Simulation summary

At the DD-RSH-CAM level, B(i) in ordered In0.75Al0.25As (space group P-43m) (ordered alloy) (remark: a charge may not be stable; a lower state may be missing; spin-orbit coupling matters here, and is left out; this method missed its lab check) shows a transition level (+3/+1) above Ev of 0.13 eV and a transition level (+3/+1) below Ec of 1.02 eV.

At the rev-vdW-DF2 level, Mo(321) with adsorbed CH3C(O)CHCCH (remark: this method missed its lab check) shows a formation energy (gas-phase references: CH4, H2O, H2) of 2.52 eV.

At the HSE06-D3(BJ)//r2SCAN+rVV10 level, the reaction SiCl2(g) + Cl* → SiCl3* (insertion in a surface bond) at a surface Si atom on Si(001)-(2×1)-Cl surface with the in-plane lattice strained +3.0% from its unstrained value (surface supercell of 2.51 nm²) (remark: not checked against measurements) shows a ΔE_ads before reaction (negative if bound) of -0.36 eV and a product energy referenced to the separated reactants of -1.92 eV.

At the LAK on r2SCAN geometries level, an O atom (bonded to 3 In; 3.55 Å from the defect) at interstitial H (charge +1; as a hydroxyl; nearest metals In at 2.4 Å, Zn at 2.5 Å, In at 2.6 Å, Zn at 2.9 Å and In at 3.2 Å) in amorphous In-Zn-O with In:Zn = 5:1 (remark: such values missed their lab check; a learned potential made the glass) shows a C_Q (e²qQ/h) of ¹⁷O of 5.38 MHz.

At the DLPNO-CCSD(T)/CBS//B3LYP-D4 plus ωB97M-V/SMD solvation level, Si-H scission by NH3 (aq., Si(SiH3)3-H cluster for Si) (extra explicit H2O: 3, etchant: 1 mol/L, pathway: direct, no adduct) (remark: this method missed its lab check) shows an overall free-energy barrier ΔG‡ (25 °C, largest climb from the reactants or any earlier minimum) of 175.5 kJ mol⁻¹ and a log₁₀(k_TST/s⁻¹) per bond (25 °C, [etchant] = 1 M) of -18.0.

According to r2SCAN+rVV10 on rev-vdW-DF2 geometries, an ordered monolayer of the silanetriol C12H28O3Si (O-H* + R-Si(OH)3 → O-Si(OH)2R* + H2O, R = dodecyl) on OH-terminated α-quartz SiO2(0001) with 9.7 geminal OH groups per nm² (4.87 molecules/nm², 1 per cell) (remark: not checked against measurements; the silanes aren't cross-linked; includes a rearrangement of the surface) has a ΔE_rxn per molecule (vs uncoated surface + gas, negative if favourable) of -1.55 eV.

At the rev-vdW-DF2//r2SCAN+rVV10 level, TiCl4 precursor or reactant on an unpassivated α-Al2O3(0001) surface (0.73 intact molecules per nm²) (remark: not checked against measurements; partly dissociated, with a bond stretched by over 18%) shows an adsorption energy, defined as E(adsorbate/surface) − E(surface) − E(free adsorbate) of -3.15 eV.

At the scalar-relativistic MP2 level, an isolated pair of neutral He and Cd atoms (lowest electronic state found, classical scattering by the repulsive part of the potential, by centre-of-mass energy) (remark: not checked against measurements) shows a momentum-transfer cross section at 100 eV of 1.68 Å², a momentum-transfer cross section at 300 eV of 0.830 Å², a momentum-transfer cross section at 1000 eV of 0.347 Å² and a momentum-transfer cross section at 3000 eV of 0.127 Å².

According to RPBE on r2SCAN geometries, a vacancy of W in amorphous WN (mean over sites) (remark: not checked against measurements; a learned potential made the glass; sites were chosen for an easy hop of the host's atom) has a defect formation energy with the W chemical potential taken from bulk W of 0.84 eV.

At the scalar-relativistic r2SCAN level, a neutral Ne atom interacting with a neutral Cr atom in vacuum (lowest-energy state found, classical scattering from the repulsive branch, as a function of c.m. collision energy) (remark: not checked against measurements) shows a momentum-transfer cross section at 100 eV of 2.59 Å², a momentum-transfer cross section at 300 eV of 1.37 Å², a momentum-transfer cross section at 1000 eV of 0.655 Å² and a momentum-transfer cross section at 3000 eV of 0.290 Å².

According to hybrid DFT (HSE06), P on Si's site next to interstitial H in Si2N2O (space group Cmc21) (charge -1, spin 1/2, about C1 symmetry, nucleus: Si with 1 O at 1.62 Å and 3 N at 1.73 to 1.74 Å, 3.11 Å from the atom with the most spin) (remark: this charge is never the stable one; the isotropic part lacks core polarization) has a Si-29 contact hyperfine constant of -18.3 MHz and an anisotropic HF interaction constant b for ²⁹Si (defined by A∥ = a + 2b) of -1.61 MHz.

At the r2SCAN+rVV10 level, a freestanding ZnO thin film with (10-10) orientation and 6 cation layers derived from the wurtzite structure (P63mc) (before adsorption) (remark: not checked against measurements) shows an average bond length of 3-fold coordinated surface O of 1.89 angstrom, a mean Bader charge of 3-coordinate oxygen at the surface of -1.22 e, an average bond length of 4-fold coordinated surface O of 1.95 angstrom and a mean Bader charge of 4-coordinate oxygen at the surface of -1.25 e.